Simulation summary

1. Al-terminated NiAl(100) surface with one Al atom at 5.7 Å depth replaced by Ir: rev-vdW-DF2 Ir z-coordinate relative to the top atoms of the clean slab (positive towards vacuum) -5.67 Å, Δr(Ir) relative to the lattice site 0.06 Å, Ir–Ni NN distance 2.59 Å, Ir–Al NN distance 2.71 Å, q$_{Bader}$(Ir) -1.35 e, maximum displacement of the host atoms 0.15 Å
2. Ir_Al in the surface plane of γ-TiAl(110) (Al termination), hkl relative to the axes of the 4-atom unit cell: rev-vdW-DF2 Ir z-coordinate relative to the top atoms of the clean slab (positive towards vacuum) -0.28 Å, Δr(Ir) relative to the lattice site 0.28 Å, Ir–Al NN distance 2.49 Å, Ir–Ti NN distance 2.63 Å, q$_{Bader}$(Ir) -2.15 e, maximum displacement of the host atoms 0.10 Å